Computed values

RPBE run on K2ReI3Cl3 (No. 42) (remark: doubtful: it includes the strain energy of another functional's geometry) finished: enthalpy of formation = -1.1 eV atom⁻¹
PET-OMAD-S (machine-learned potential) run on (111)-oriented Ta surface (No. 229), thickness t = 10.4 Å finished: specific surface energy = 2.9 J/m^2 [expt.: Ta (Im-3m): mean surface energy 2.5 J/m² (at the melting point)]
DFT-r2SCAN run on ordered Mg0.5Zn0.5Se (No. 160), neutral Se vacancy (next to 3 Mg and 1 Zn), 28-atom supercell, referenced to the pure elements (remark: doubtful: it includes the strain energy of another functional's geometry) finished: defect formation energy = 4.0 eV
vdW-DF-cx run on lutetium vanadium sulfide LuVS6 (No. 6), 2D form, number of layers: 1 finished: DOS within ~0.2 eV of E_F = 0.277 states/eV per atom
revTPSS run on Cu2MnNiAs2 (P21/m) (remark: doubtful: it includes the strain energy of another functional's geometry) finished: enthalpy of formation = -0.1 eV atom⁻¹
BLYP run on manganese tin oxide MnSnO4 (No. 10) finished: largest local spin magnetic moment μ_spin = 2.712 Bohr magnetons
PBE+D3(BJ) run on InGaSe2 (P-6m2) finished: calculated width of the largest electronic gap close to E_F = 0.517 eV, calculated E_gap (HOMO-LUMO) = 0.517 eV
PBE+D3 run on ordered GaSe0.5S0.5 (No. 164) finished: cell volume per atom = 24 Å³ per atom
DFT-PBE run on tantalum molybdenum nitride TaMoN2 (No. 164), neutral interstitial C atom, 36 atoms per supercell finished: DOS within ~0.4 eV of E_F = 0.364 states/eV per atom
HSE06+D3(BJ) run on α-quartz SiO2 (P3121), (0001) surface, 5.5 Å film finished: calculated bandgap energy = 5.2 eV [expt.: bulk SiO2 (quartz, P3121): band gap 9.0 eV (approximate)]
HSE06@PBE run on ordered In0.5Ga0.5AlO3 (No. 146), neutral antisite In on the Ga sublattice, 40 atoms per supercell finished: calculated width of the largest electronic gap close to E_F = 4.410 eV, calculated E_gap (HOMO-LUMO) = 4.410 eV
DFT-PBE run on lanthanum iron silicide LaFe2Si2 (No. 139), (100) slab, thickness t = 4.1 Å (remark: doubtful) finished: mean NN distance = 2.382 Å, film thickness measured between the outermost atomic centers = 2.456 Å, min. internuclear distance = 2.301 Å
PBE+rVV10L run on YCI (C2/m), sheet, 1 layer finished: DOS within ~0.2 eV of E_F = 0.280 states/eV per atom
DFT-PBEsol run on cobalt palladium silicide Co3PdSi4 (No. 146), neutral antisite Pd on the Si sublattice (next to 6 Co, 1 Pd and 6 Si), 32-atom supercell, referenced to the pure elements finished: defect formation energy = 0.7 eV
rVV10 run on ordered Sn0.5Ge0.5S0.25Se0.75 (No. 6), neutral Ge vacancy (site 2 of 4), 32 atoms per supercell finished: calculated width of the largest electronic gap close to E_F = 0.670 eV, calculated E_gap (HOMO-LUMO) = 0.042 eV
WC run on (11-20)-oriented In2GaP2Sb surface (No. 156), thickness t = 6.4 Å finished: VBM depth below vacuum = 5.1 eV
DFT-PBE run on cristobalite-type BPO4 (I-4), neutral B vacancy, 48-atom cell finished: total magnetic moment per cell = 3 Bohr magnetons, largest local spin magnetic moment μ_spin = 0.415 Bohr magnetons
DFT (LDA) run on Ni-Cu-Al compound Ni2Cu2Al3 (No. 12), (001) slab, thickness t = 17.6 Å finished: calculated bandgap energy = 0.0 eV
MACE-MPA-0 (machine-learned potential) run on (110)-oriented zinc-blende Sn0.5Ge0.5 surface, hydrogen-terminated film, 10.8 Å thick finished: surface energy γ relative to the bulk crystal and gas-phase H2 = 0.376 J/m^2
vdW-DF-cx run on Pt4O4SeS3 (No. 156) (remark: doubtful: the gap is so narrow that the bands may be inverted) finished: reciprocal of the direction-averaged inverse hole effective mass = 0.446 m0
DFT-PBEsol run on ordered Sn0.5SiGe1.5N4 (No. 6) finished: static relative permittivity = 11
DFT-PBEsol run on silver aluminum sulfide AgAlS2 (No. 156), (11-20) slab, thickness t = 15.7 Å finished: specific surface energy = 0.4 J/m^2
PBE+D3(BJ) run on Sn2PtSSe5 (No. 8) finished: modulus of rigidity (Hill average) = 20.56 GPa, VRH-averaged elastic modulus E = 51.84 GPa, Poisson's ratio (Hill) = 0.261
HSEsol run on (010)-oriented ordered Al0.75In0.25P0.5Sb0.5 surface (No. 8), thickness t = 8.4 Å finished: calculated bandgap energy = 1.7 eV
DFT-PBEsol run on InGa4AlN6 (Cm), neutral In-on-Ga antisite (site 4 of 4), 36-atom cell finished: mean radial shift ⟨Δr⟩ of the defect's first neighbours (negative if inward) = 0.152 Å, maximum atomic displacement in the host lattice = 0.162 Å
DFT-PBEsol run on Hf3Ge3N8 (No. 44), neutral Ge vacancy (5-fold site), 28-atom supercell, referenced to the pure elements finished: defect formation energy = 3.5 eV
DFT-PBE run on ordered Ba0.5Sr0.5HfO3 (No. 225) (remark: doubtful) finished: reciprocal of the direction-averaged inverse hole effective mass = 1.261 m0
DFT-PBE run on WMoN2 (P63/mmc) finished: DOS within ~0.4 eV of E_F = 0.369 states/eV per atom
SCAN run on cadmium vanadium oxide CdV2O6 (No. 12), (010) slab, thickness t = 7.2 Å finished: calculated smallest valence-to-conduction band gap at the same k-point = 3.110 eV
DFT-r2SCAN run on ordered Hf0.5Zr0.5SnO4 (No. 25) finished: mass density = 4.295 g/cm3, mean NN distance = 1.976 Å, length of lattice vector a = 4.005 Å, b lattice parameter = 6.476 Å, cell parameter along the c axis = 9.466 Å, average bond length from Hf to its 5 closest atoms = 2.022 Å
DFT-PBE run on Ga2AlP2As (P3m1), (11-20) surface, 5.9 Å film finished: CBM depth below vacuum = 4.9 eV
PET-OMat-S (machine-learned potential) run on Ru-Pt-Ni compound Ru2PtNi (No. 156), (11-20) slab, thickness t = 6.7 Å finished: specific surface energy = 2.6 J/m^2